{"compound": "the gas-phase dissociative electron attachment e⁻ + InCl2(Me-amd) → InCl2 + Me-amd⁻", "system": "Me-amd: N,N'-dimethylacetamidinato", "method": "B2GP-PLYP-D3(BJ)//ωB97X-D3(BJ)", "remark": "not checked against measurements", "thermochemical reaction threshold ΔE(0 K) [eV]": 1.90}
{"compound": "the aqueous equilibrium [In(H2O)6]³⁺ + S2O3²⁻ ⇌ [In(S2O3)(H2O)5]⁺ + H2O", "system": "ligand, in any protonation state: thiosulfate", "method": "PBE0-D3(BJ)/SMD//B3LYP-D4 with 12 explicit outer waters", "remark": "the same calculation in ωB97M-V/SMD missed its lab check; the method's mean absolute error on like measurements is 2.2 log units; a structure keeps a stray imaginary mode", "log10 of the complex formation constant at 25 °C": 6.0}
{"compound": "indium zinc oxide (amorphous, 1 In per 2 Zn)", "system": "In atom (with a share of the trapped electrons; neighbours O at 2.08, 2.09 and 2.14 Å; nearest metal Zn at 2.77 Å; 1.24 Å from the defect) at an O vacancy (charge 0; the missing O was bonded to 3 In and 1 Zn; nearest metals In at 1.2 Å, Zn at 2.1 Å, In at 2.3 Å, In at 3.1 Å and In at 3.2 Å)", "method": "DFT-r2SCAN", "remark": "not checked against measurements; a learned potential made the glass; the structure isn't a minimum in HSE06; with the core hole its sign may differ", "In 1s BE shift (initial state only) vs. mean In BE of the defect-free film [eV]": 0.07, "In 1s binding energy shift in the initial-state approximation, relative to the same atom without the defect [eV]": 0.28}
{"compound": "scission of surface-bound Ti(HBr)(NH)Br3 into surface-bound Ti(NH)Br3 and HBr on the N/Ti termination of TiN(100)", "method": "r²SCAN+rVV10//rev-vdW-DF2", "remark": "the same calculation in rev-vdW-DF2 missed its lab check; freeing the products takes more than this barrier; a reactant or product has no intact minimum", "intrinsic activation energy of the surface step, from the adsorbed reactant [eV]": 0.13}
{"compound": "an isolated pair of neutral Co and Rb atoms", "system": "lowest electronic state found, head-on collision, by centre-of-mass energy", "method": "scalar-relativistic MP2", "remark": "not checked against measurements; far from CCSD(T), as second order isn't enough", "apsis of the collision at 1 eV [Å]": 1.837, "apsis of the collision at 3 eV [Å]": 1.685, "apsis of the collision at 10 eV [Å]": 1.426, "apsis of the collision at 30 eV [Å]": 1.241}
{"compound": "single layer of SnS-type GeSe", "system": "at +4% strain along the zigzag axis with the other axis held, relaxed from a polar start", "method": "DFT (LDA)", "remark": "not checked against measurements; another form is lower than the polar one", "lattice parameter in the armchair direction [Å]": 4.026, "in-plane lattice constant along zigzag [Å]": 4.069, "thickness from atomic positions (z_max − z_min) [Å]": 2.59, "in-plane polar displacement of the cations along the armchair (AC) direction [Å]": 0.262, "2D electric polarization in the plane of the sheet [pC/m]": 268, "effective charge from the dipole moment per metal atom divided by its polar displacement [e]": 5.2}
{"compound": "an O vacancy with added N near the interface of amorphous Al2O3 on amorphous InGaZnO4", "system": "2.5 Å into the amorphous InGaZnO4 from interface 2", "method": "DFT-HSE06", "remark": "one site in one model; one charge is only metastable; the glass itself may hold the carrier; includes a wider rearrangement of the stack; this method missed its lab check", "ε(+1/0) − E_VBM, a-InGaZnO4 [eV]": 2.71}
{"compound": "In-Ga-Zn oxide (amorphous, 4:2:3 metal atomic ratio)", "system": "O atom (bonded to 1 In, 1 Ga and 1 Zn at 1.95 to 2.10 Å), defect-free, quenched sample 2", "method": "DFT-r2SCAN", "remark": "such values missed their lab check; a learned potential made the glass", "oxygen-17 quadrupolar coupling C_Q [MHz]": 5.18, "quadrupolar asymmetry parameter ηQ": 0.67}
{"compound": "Ni atom occupying an interfacial Si site in the NiSi2(111)/3C-SiC(111) coincidence structure (both slabs Si-terminated)", "system": "most stable site, one antisite atom per 1.13 nm², matched at 9:13 surface cells, rotated by 13.9°, SiC strained by 2.9% and 2.9%", "method": "DFT-r2SCAN", "remark": "an idealized interface, with no sites tried inside the SiC", "minimum Ni-Si separation at the Ni antisite [Å]": 2.28, "nearest-neighbour Ni-Ni distance of the antisite atom [Å]": 2.45, "Ni-antisite Bader charge [e]": -0.21, "Voronoi cell volume of the Ni antisite atom [Å^3]": 12.9}
{"compound": "wz-AlN:Be,Ge with 16.7% Be and 16.7% Ge as percentages of all cation sites", "system": "stress-free, one quasi-random Al32Be8Ge8N48 cell", "method": "DFT-PBEsol", "remark": "the same calculation in r2SCAN+rVV10 missed its lab check", "electronic dielectric constant in the basal plane": 4.87, "extraordinary component of the high-frequency dielectric tensor, E ∥ c": 5.11}
{"compound": "the gas-phase reaction CoCl2(OH2) → CoCl2 + H2O", "method": "ωB97M(2)//PBE0-D3(BJ)", "remark": "this method missed its lab check", "BDE at 298 K [kJ mol⁻¹]": 62.9}
{"compound": "F-43m phase of InAs with Te-for-As substitution at 6.25% of the As positions (doping level 1.1×10²¹ cm⁻³)", "system": "periodic array of neutral dopants, at the undoped r2SCAN+rVV10 lattice, no spin-orbit coupling", "method": "TASK on r²SCAN geometries", "remark": "the same calculation in HSE06 missed its lab check", "increase in the optical gap ΔEg,opt (undoped host, rigid bands, equal electron density) [eV]": 1.528, "m*e,opt of the undoped host in the RBA at matched carrier density [m0]": 0.272, "unscreened plasma frequency ħω_p (rigid-band model of the undoped host, same electron density) [eV]": 2.37}
{"compound": "Si0.5Ge0.5(100), with OH on each dimer's Si and H on its Ge, on alternate sides of the row", "system": "reaction Ge-H* + BuSH → Ge-SBu* + H2 (BuSH = butanethiol), 1.22 nm² cell", "method": "r²SCAN+rVV10", "remark": "one random arrangement of the alloy", "H-H separation at the saddle point (bond formed in the reaction) [Å]": 0.81, "dTS(S–Ge) of the bond formed in the reaction [Å]": 3.31, "dTS(Ge–H) of the bond cleaved in the reaction [Å]": 2.05, "dTS(S–H) of the bond cleaved in the reaction [Å]": 2.14, "lower limit of the transition-state imaginary frequency [cm-1]": 721}
{"compound": "single Cu adatom on the W(110) surface alloy with 25 at.% Ta in the outermost layer", "method": "transition-state theory on r²SCAN+rVV10", "remark": "not checked against measurements; the added element's arrangement is assumed", "k_hop per path along the easiest direction (T = 25 °C) [s⁻¹]": 7700, "k_hop per path along the easiest direction (T = 100 °C) [s⁻¹]": 370000, "k_hop per path along the easiest direction (T = 250 °C) [s⁻¹]": 3.1e+07, "k_hop per path along the easiest direction (T = 400 °C) [s⁻¹]": 3.5e+08}
{"compound": "H-covered 4H-SiC(000-1)", "system": "neutral B atom on Si's site, 0.98 nm² cell", "method": "r²SCAN+rVV10", "Bader charge of the B atom (in the second atomic layer) [e]": 1.83, "Bader charge of the B atom (in the fourth atomic layer) [e]": 1.75, "Bader charge of the B atom (in the sixth atomic layer) [e]": 1.73}
{"compound": "α-cristobalite SiO2(101) with 4.9 single silanols per nm²", "system": "surface O atom (bonded to H and Si, and to Hf of the adsorbate; 0.1 Å below the adsorbate-free surface's top heavy atom) beside the adsorbed product of the step O-Hf(NEtMe)3* + H → O-Hf(NEtMe)2* + HNEtMe (earlier: Hf(NEtMe)4 binds at O-H and loses NEtMe as HNEtMe), coverage 0.61 per nm²", "method": "r²SCAN on r²SCAN+rVV10 geometries", "remark": "the product may have lower forms", "ground-state Bader charge of O [e]": -1.50}
{"compound": "hydroxylated m-ZrO2(-111) surface (4.5 bridging OH/nm²)", "system": "reaction O-[C4H12NSi]* + Zr(NMe2)4 → O-Zr(NMe2)3* + [C4H12NSi]NMe2* (Zr(NMe2)4 = tetrakis(dimethylamido)zirconium) at a full inhibitor layer of bis(dimethylamino)dimethylsilane (bound by SiMe2(NMe2)2 + H* → SiC4H12N* + C2H7N; 2.3 per nm²), less one molecule per cell,, 1.33 nm² cell, gas at 10 Pa", "method": "transition-state theory on ωB97M-V//r²SCAN+rVV10", "remark": "not checked against measurements; an unconfirmed saddle; with estimated vibrations", "log10 of the surface reaction rate constant relative to the adsorbed state, k in s⁻¹, T = 250 °C": -26.5}
{"compound": "polar orthorhombic (Pca21) Hf0.5Zr0.5O2 with Y on 6.25% of the cation sites and compensating vacancies on 1.56% of the O sites", "system": "(111) film at -3% biaxial strain, one quasi-random Hf15Zr15Y2O63 cell, single domain, axis 1 the long one and 3 along the polarization as counted from fluorite", "method": "DFT-PBEsol", "remark": "not checked against measurements", "effective d33 of a film clamped by its substrate, along the film normal [pm/V]": -4.82}
{"compound": "sinoite (disilicon dinitride oxide)", "system": "Pd at an interstitial site (Pd_i), with the pure elements as reservoirs", "method": "DFT-HSE06", "remark": "a lower state may be missing; a hybrid suits this metal reservoir poorly; not checked against measurements", "midgap formation energy [eV]": 2.59, "equilibrium charge state for a mid-gap Fermi level [e]": 0.00, "E_form at the VBM (q = +2) [eV]": -0.38, "E_form at the VBM (q = +1) [eV]": 0.09, "E_form at the VBM (q = 0) [eV]": 2.59, "E_form at the VBM (q = -2) [eV]": 13.24}
{"compound": "gaseous VO(OMe)⁻", "system": "quartet, anion of: methoxooxovanadium", "method": "ωB97X-D3(BJ)", "E_ZPE [eV]": 1.165, "lowest normal-mode frequency (harmonic) [cm-1]": 47, "highest harmonic vibrational frequency [cm-1]": 2969}
{"compound": "neutral B atom interacting with a neutral Ca atom in vacuum", "system": "lowest electronic state found, relative to the separate atoms", "method": "scalar-relativistic MP2", "remark": "not checked against measurements", "E_int at R = 0.1 Å [eV]": 7534.5, "E_int at R = 0.125 Å [eV]": 5308.2, "E_int at R = 0.15 Å [eV]": 3938.5, "E_int at R = 0.2 Å [eV]": 2375.7, "E_int at R = 0.25 Å [eV]": 1524.0, "E_int at R = 0.3 Å [eV]": 1016.9}
{"compound": "CsCl-type RhBe", "system": "r2SCAN structure", "method": "LAK + Boltzmann transport with a constant mean free path", "remark": "the same calculation in r2SCAN missed its lab check", "ordinary Hall coefficient R0 in the weak-field limit at 295 K (negative for electron-like carriers) [×10⁻¹⁰ m³/C]": 1.42}
{"compound": "polar orthorhombic HfO2 (space group 29) with cation-site Sc at 6.25% and compensating O vacancies on 1.56% of the O sublattice", "system": "(111) film at -1% biaxial strain, one quasi-random Hf30Sc2O63 cell, single domain, axis 1 the long one and 3 along the polarization as counted from fluorite", "method": "DFT-r2SCAN", "remark": "not checked against measurements", "effective d33 of a film clamped by its substrate, along the film normal [pm/V]": -1.93}
{"compound": "SrAu2Si2", "space_group": "I4/mmm", "system": "r2SCAN structure", "method": "DFT-r2SCAN", "(ρ₀λ)_a, constant mean free path [×10⁻¹⁶ Ω m²]": 15.6, "product of bulk resistivity and electron mean free path for current along c, with constant mean free path [×10⁻¹⁶ Ω m²]": 12.2, "ρ0λ from the directionally averaged conductivity in the constant-mean-free-path approximation [×10⁻¹⁶ Ω m²]": 14.2}
{"compound": "the reaction CuI* + Al* → AlI* + Cu* on Cu(111)", "method": "RPBE//rev-vdW-DF2", "remark": "close to its periodic image, so may depend on the cell's size; a lower minimum lies just before the saddle; the top lies below the separated reactants or products", "activation energy Ea (reference: reactants adsorbed separately) [eV]": -0.22}
{"compound": "zero-bias MIM junction of FE Hf0.5Zr0.5O2(001) (Pca2_1) with W(110) on both sides", "system": "8 cation planes thick, ordered alloy, bcc W strained to fit the film, abrupt single-domain model, polarization counted from cubic fluorite, with 1 O added for each outermost cation at its top interface, polarized toward the top interface", "method": "PBEsol on r²SCAN+rVV10 geometries", "remark": "not checked against measurements", "electron barrier shift ΔΦe at the upper interface (nonstoichiometric minus stoichiometric) [eV]": -0.41}
{"compound": "F-covered amorphous HfO2 (6.7 F atoms/nm²)", "system": "reaction Hf* + 4 F* + 3 C2H6(g) → Hf vacancy + HfF(C2H5)3(g) + 3 HF(g) at a top Hf atom (originally bonded to 5 F and 1 O), 1.19 nm² cell", "method": "RPBE//r²SCAN+rVV10", "remark": "r2SCAN+rVV10 missed its lab check on which materials etch; one patch of a glass that a learned potential made; the surface is metastable, as it has a lower form", "total reaction energy per atom removed [eV]": 8.99}
{"compound": "clean Co(0001)", "system": "surface Co atom (bonded to 2 H and 9 Co; 0.1 Å above the adsorbate-free surface's top heavy atom) beside reacted AsH3 (split into As (on Co) and 3 × H (on Co)), coverage 1.19 per nm²", "method": "r²SCAN+rVV10", "remark": "other products may be lower", "shortest Co-H bond distance [Å]": 1.71, "maximum bond distance r_max(Co–H) [Å]": 1.73, "minimum Co–Co bond length [Å]": 2.43, "maximum bond distance r_max(Co–Co) [Å]": 2.49}
{"compound": "3L InSe (AbbA BccB CaaC)", "system": "sites lettered from the bottom, anions in capitals, doped by two symmetric gates, carriers at 300 K, atoms held fixed", "method": "rev-vdW-DF2 with spin-orbit coupling", "remark": "not checked against measurements; rough if the carriers fill a light pocket", "μ − E_VBM at an areal hole density of 3×10¹³ cm⁻² [meV]": 9, "μ − E_VBM at an areal hole density of 1×10¹³ cm⁻² [meV]": 45, "μ − E_VBM at an areal hole density of 0.3×10¹³ cm⁻² [meV]": 78, "μ − E_CBM at an areal electron density of 0.3×10¹³ cm⁻² [meV]": 68, "μ − E_CBM at an areal electron density of 1×10¹³ cm⁻² [meV]": 147, "μ − E_CBM at an areal electron density of 3×10¹³ cm⁻² [meV]": 409}
{"compound": "InMe3 adsorbed on hydroxylated anatase TiO2(001), with 4.7 terminal OH per nm²", "system": "coverage 0.78 per nm², intact", "method": "RPBE-D3//r²SCAN+rVV10", "remark": "not checked against measurements; the real surface's reconstruction is left out", "adsorption energy, negative when adsorption is favourable [eV]": -0.80}
{"compound": "amorphous In-Ga-Zn oxide (In:Ga:Zn = 1:2:1)", "system": "O atom (of a hydroxyl; neighbours Zn at 1.91 Å (which has 5 O), Ga at 2.02 Å (5 O); H at 0.967 Å; 0.97 Å from the defect) at interstitial H (charge -1; as a hydroxyl; nearest metals Zn at 2.3 Å, Ga at 2.4 Å, Zn at 2.9 Å, In at 2.9 Å and Ga at 3.0 Å)", "method": "r²SCAN ΔSCF", "remark": "a learned potential made the glass; metals trap two of the electrons, and in HSE06 such forms are almost never as stable as charge +1; includes a lasting rearrangement of the glass; without the cell's charged background, about 0.2 eV higher per unit of positive charge", "ΔEB(O 1s) with respect to the pristine-film O average [eV]": 1.09}
{"compound": "indium zinc oxide (amorphous, 1 In per 1 Zn)", "system": "Zn atom (bonded to 4 O; 2.91 Å from the defect) at an O vacancy holding one H (charge +1; as H on metal; the missing O was bonded to 1 In and 3 Zn; nearest metals Zn at 1.9 Å, In at 1.9 Å, Zn at 2.1 Å, Zn at 2.6 Å and Zn at 3.3 Å)", "method": "HSE06 on r²SCAN geometries", "remark": "such values missed their lab check; a learned potential made the glass", "⁶⁷Zn quadrupole coupling C_Q (eQV_zz/h) [MHz]": 27.3}